Calculated properties

With r²SCAN+rVV10, we obtain for w-GaN with 18.8% Zr and 6.25% compensating vacancies on the cation sublattice (stress-free, Ga36Zr9N48 SQS supercell, one configuration) a mean Born effective charge of Ga (perpendicular to c) of 2.72 e, a mean Born effective charge of Ga (along c) of 2.80 e, a mean Born effective charge of Zr (perpendicular to c) of 3.91 e, a mean Born effective charge of Zr (along c) of 4.62 e, a mean Born effective charge of N (perpendicular to c) of -2.77 e and a mean Born effective charge of N (along c) of -2.96 e. With r²SCAN+rVV10, we obtain for Sc-doped wurtzite GaN with Sc on 41.7% of cation sites ((0001) thin film under +3% biaxial strain, one quasirandom Ga28Sc20N48 supercell) a mean Born effective charge of Ga (perpendicular to c) of 2.78 e, a mean Born effective charge of Ga (along c) of 2.90 e, a mean Born effective charge of Sc (perpendicular to c) of 3.03 e, a mean Born effective charge of Sc (along c) of 3.45 e, a mean Born effective charge of N (perpendicular to c) of -2.89 e and a mean Born effective charge of N (along c) of -3.13 e.